Crystal & Space group & Case & Method & Remark & Electron work function [eV] \\
\hline
monoclinic MgAg5Ga6 (010) surface & C2/m & 13.2 Å film & GGA-PBEsol & - & 4.4 \\
TaW4Ir5 & P4/mmm & (110) surface, 7.8 Å film & r2SCAN+rVV10 & - & 4.9 \\
tetragonal CuHg2BS4 (100) surface & I-4 & 8.2 Å film & HSE & doubtful: a missing or small moment may come from starting with too little spin, or none & 5.5 \\
Ag9Cu & P4/m & (110) surface, 4.5 Å film & LDA & doubtful: the k-mesh, or the interpolation on it, may be too coarse & 4.3 \\
LuPo & Fm-3m & (110) surface, 8.7 Å film & r²SCAN & - & 3.4 \\
tetragonal Au4Cu (100) surface & I4/m & 12.8 Å film & TM & - & 4.9 \\
tetragonal HfTiZnGa (100) surface & I-4m2 & 6.2 Å film & GGA-PBEsol & - & 4.0 \\
CoAuSn4 & - & (10-10)-cut slab, about 8 Å thick ({211} on the underlying cubic axes), with Sb for the outermost Sn & BEEF-vdW & doubtful: a label or description may not fit the structure that was computed & 4.6 \\
monoclinic Ca5Pt2 (001) surface & C2/c & 3.7 Å film & GGA-PBEsol & - & 2.8 \\
rhombohedral Ti3VTe8 & R-3m & free-standing 2D crystal, 2 layers & rVV10 & - & 5.0 \\
tetragonal Zr4CoNi (100) surface & I422 & 9.5 Å film & HSE & - & 2.7 \\
TiRh & Cmcm & (010) surface, 9.3 Å film & GGA-PBEsol & - & 4.2 \\
Sc2NiAs & - & (010)-cut slab, about 9 Å thick (on the ordered crystal's own axes), with Au for the outermost Ni & r²SCAN & - & 4.0 \\
cubic WCrFeAl (110) surface & F-43m & 6.2 Å film & GGA-PBEsol & - & 4.9 \\
CaYS2 & P4/mmm & (110) surface, 11.0 Å film & HSE12s & doubtful & 1.8 \\
monoclinic Nb2WMo6 (110) surface & C2/m & 8.4 Å film & WC & - & 3.7 \\
MgPtAs & F-43m & (110) surface, 12.8 Å film & vdW-DF3-opt2 & - & 4.4 \\
elemental lithium (Li) & - & (0001)-cut slab, about 15 Å thick, with Mn for the outermost Li & r²SCAN & - & 3.6 \\
tetragonal HfTiMnRh (110) surface & P4mm & 8.7 Å film & r²SCAN & doubtful & 4.2 \\
Sr2IrO3 & Immm & (100) surface, 7.3 Å film & BEEF-vdW & - & 2.9 \\
monoclinic Zr4Se3Te5 & Pm & free-standing 2D crystal, 2 layers & rev-vdW-DF2 & - & 5.1 \\
orthorhombic Mg3Pd3Ga2 (110) surface & Cmcm & 7.7 Å film & GGA-PBEsol & - & 3.9 \\
rhombohedral CaYTeSe (11-20) surface & R3m & 4.2 Å film & LDA & - & 3.1 \\
monoclinic IrNiSe4 & C2/m & free-standing 2D crystal, 3 layers & r2SCAN-L & - & 5.4 \\